First-principles data

[DFT-LDA] NbWS3Te (P3m1), neutral W vacancy, 24-atom cell, from the pure elements (remark: doubtful: it includes the strain energy of another functional's geometry): formation energy = 6.3 eV
[GGA-PBEsol] CdHgZnTe3 (Imm2): theoretical band gap Eg = 0.2 eV
[GGA-PBE] TaW (Cmmm), (100) surface, 8.1 Å film: surface energy per unit area = 3.4 J m⁻²
[r²SCAN] MoWO6 (P4cc, tetragonal): mean atomic volume = 14 A^3/atom
[r²SCAN] NiPdGe2 (Pmc2_1, orthorhombic), (010) slab, film 6.0 angstroms in thickness: avg. NN distance rNN = 2.418 Å, height difference between the highest and lowest nuclei in the film = 4.807 Å, shortest interatomic distance d_min = 2.408 Å
[GGA-PBEsol] dolomite MgCaC2O6 (R-3, rhombohedral): heat of formation = -2.3 eV/atom; vs lab value: formation enthalpy = -2326.3 kJ/mol (dolomite, 298 K)
[r²SCAN] Hf5CN4 (R-3m, rhombohedral), neutral Hf-site vacancy (site 1 of 3), supercell size: 30 atoms (remark: doubtful): N(E) within ~0.4 eV of EF = 0.209 states/eV per atom
[DFT-LDA] MoSeTe (R3m, rhombohedral): theoretical band gap Eg = 0.7 eV